CCSD(T)//ωB97X-D3(BJ) predicts that the ligand redistribution HfF₄(g) + SiH₂I₂(g) → HfF₃I(g) + SiH₂FI(g) (remark: not checked against measurements; its basis overbinds saddles with such heavy atoms, so the barrier is probably too low) has an activation enthalpy at 298 K (from separated reactants, singlet path) of 32.9 kJ/mol.

rev-vdW-DF2 predicts that CH3CHCH2 adsorbed on Al-terminated NiAl(100) (remark: this method missed its lab check on binding energies) has a harmonic free energy of adsorption at 10 Pa (200 °C) of -0.41 eV, a harmonic free energy of adsorption at 10 Pa (300 °C) of -0.15 eV and a harmonic free energy of adsorption at 10 Pa (400 °C) of 0.12 eV.

HSE06 on r²SCAN geometries predicts that InAlP2 (P-4m2) with S on 3.12% of the P sites (6.8×10²⁰ cm⁻³) (ordered alloy, periodic array of neutral dopants, at the undoped r2SCAN lattice, no spin-orbit coupling) (remark: not checked against measurements) has a number of free electrons per dopant of 1 and a theoretical band gap of the undoped host of 2.267 eV.

r²SCAN predicts that a near-interface V_O–N complex for a-Al₂O₃ on ZnO(112̄0) (0.5 angstroms inside the Al₂O₃ (amorphous) from interface 1) (remark: one site in one model; shallow levels aren't counted; includes a wider rearrangement of the stack; a charge that is stable in HSE06 wasn't tried in r2SCAN) has a stable charge with the Fermi level at the VBM of ZnO of 2 e and a stable charge with the Fermi level at the CBM of ZnO of -1 e.

B3LYP-D4/C-PCM with no outer waters predicts that aqueous [Ru(C3H4N2)3(H2O)3]³⁺ (octahedral, doublet, ligand bound by 3 ring N, protonated at ring N ×3; ligand, in any protonation state: imidazole) has a highest harmonic wavenumber of 3804 cm-1.

r²SCAN gives an O atom (bonded to 1 In and 2 Ga; 2.91 Å from the defect) at an O vacancy with one H 3.9 Å away (charge -1; as H on metal; the missing O was bonded to 1 Ga and 3 Zn; the metals nearest to the vacant site are Ga at 1.6 Å, Zn at 1.6 Å, Ga at 2.0 Å, Ga at 3.2 Å and Ga at 3.3 Å) in amorphous indium gallium zinc oxide with an atomic ratio of In:Ga:Zn = 1:3:2 (remark: such values missed their lab check; a learned potential made the glass; it may ionize in a larger cell; metals trap two of the electrons, and in HSE06 such forms are almost never as stable as charge +1; the sign means little, as η is near 1) a quadrupole coupling C_Q of ¹⁷O of 4.49 MHz and a field-gradient asymmetry η of 0.97.

PBEsol predicts that perovskite SrZrO₃ with 1 W substituting for Zr and 1 Sr vacancy per 8 formula units (most stable configuration found, fully relaxed, P1 symmetry, pseudocubic a ≤ b ≤ c) (remark: not checked against measurements; the cell is polar, so this may be a frozen ferroelectric's response; includes local shifts around the defects) has an ionic polarization from formal charges of 7.3 μC/cm².

RPBE + transition-state theory with r²SCAN vibrations predicts that the Si adatom on the C11b WSi₂(103) slab terminated by a plane of Si and W atoms (ideal truncation of the bulk crystal) (remark: the same calculation in r2SCAN missed its lab check on pure metals' adatoms; this ideal face wouldn't be stable in equilibrium) has a log10 of the defect's own diffusion coefficient in cm²/s at 300 °C (across [010]) of -8.9.

r²SCAN with semicore states gives an O atom (bonded to 1 In and 2 Zn at 1.92 to 2.11 Å) in amorphous In-Ga-Zn oxide (In:Ga:Zn = 5:1:6) (defect-free, quenched sample 6) (remark: such values missed their lab check; a learned potential made the glass) a quadrupole coupling C_Q of ¹⁷O of 4.40 MHz.

HSE06 ΔSCF on r²SCAN+rVV10 geometries gives a Cl atom (in Cl5Si2; bonded to Si; Cl-Si 2.10 Å) of reacted Si2Cl6 (split into Cl5Si2 (on Ge) and Cl (on Si)) on bare Si0.5Ge0.5(100), with buckled dimers (p(2×2)) (coverage 0.82 per nm²) (remark: not checked against measurements; one random arrangement of the alloy; other products may be lower) a core-level Cl 2p3/2 binding-energy shift (relative to Cl bonded to Si in gaseous Si2Cl6) of -1.27 eV.

HSE06 ΔSCF on r²SCAN+rVV10 geometries predicts that a C atom (in C2H6N; bonded to 2 H and N, and to N of the surface) of reacted Sn(NMe2)4 (split into C4H12N2Sn (on Al and N), C2H6N (on Al and N) and C2H6N (on Al)) on clean (101̄0)-oriented AlN surface (surface coverage 0.59 nm⁻²) (remark: not checked against measurements; other products may be lower) has a core-level C 1s binding-energy shift (relative to C bonded to 3 H and N in gaseous Sn(NMe2)4) of 0.78 eV.

PBEsol on HSE06 geometries predicts that a substitutional palladium impurity at the silicon site in 4H-carborundum (4H polytype, charge 0, spin 1, on the hexagonal site of Si, about Cs symmetry, nucleus: Pd with 4 C at 2.03 to 2.10 Å, part of the defect and with the most spin) (remark: the ground state is unsure) has a net spin on the atom (in its Voronoi cell) of 0.548 electrons.